Simulation summary

## zirconium ditelluride (ZrTe2) [P6_3mc, hexagonal], +2.4% [11-20] uniaxial strain
OFR2 results
average DOS within approximately ±0.2 eV of the Fermi level: 0.267 states/eV per atom

## Sr2PbO2S2 [C2/m, monoclinic]
r2SCAN results
Debye temperature from elastic constants: 266.4 K

## Ag2Sb2MnSe6 [C2/m]
EV93 results
computed band-gap energy: 0.00 eV

## NbCr2Se5S [Cm, monoclinic]
PBEsol+DMFT results
computed band-gap energy: 0.00 eV

## PbAg2GeO4 [I222, orthorhombic], at 8 GPa
PBEsol results
mh* (harmonic average over directions): 0.803 mₑ

## Co2NiCu [P4mm, tetragonal]
PBEsol results
elastic constant C33: 277.6 GPa
elastic constant C44: 143.0 GPa
Poisson's ratio νH in the Hill approximation: 0.309
speed of sound (longitudinal, polycrystalline): 6.025 km/s
polycrystalline shear wave velocity: 3.164 km/s
Debye temperature from elastic constants: 479.4 K

## Sn3PtNi12 [P4/mmm]
MACE-MPA-0 (machine-learned potential) results
mean atomic volume: 12.7 Å3/atom

## Cu3Pd3C2 [R32, rhombohedral]
PBEsol results
theoretical density: 9.245 g/cm³
average nearest-neighbor distance ⟨dNN⟩: 1.982 angstrom
lattice constant a: 5.003 angstrom
c-axis lattice parameter: 13.27 angstrom
average distance from the Pd site to its 2 nearest neighbors: 2.014 angstrom

## WPS5 [C2/c, monoclinic]
HSE06 results
mean atomic volume: 21.5 Å3/atom

## Hf4CP [I4_1md, tetragonal]
LDA results
remark: doubtful: it includes the strain energy of another functional's geometry
formation energy: -0.69 eV atom⁻¹

## MgZrRhIn [F-43m, cubic]
rev-vdW-DF2+SOC results
computed minimum vertical band gap: 1.010 eV

## CoNi [Pmma, orthorhombic], at 20 GPa
PBEsol results
magnetic moment per atom: 1.14 μB per atom
experimental value: CoNi (Fm-3m) at ambient pressure: saturation moment per atom = 1.2 μB (extrapolated to 0 K and infinite field, magnetic induction)

## Ca2ScNbO6 [P4/mmm, tetragonal]
MS2 results
computed minimum vertical band gap: 1.589 eV

## Ti2MoAl [P4/mmm, tetragonal]
WC results
frequency of the lowest Γ-point optical mode (negative values denote imaginary frequencies): 176.4 cm^-1

## Sn2CdS3 [Cmmm, orthorhombic], Amm2 atomic arrangement
OFR2 results
remark: doubtful: it includes the strain energy of another functional's geometry
energy relative to the ordered I4/mmm structure: 7.625 meV per atom

## Mn2Fe5Co3 [P2/m, monoclinic]
MEAM (force field) results
bulk modulus B: 193 GPa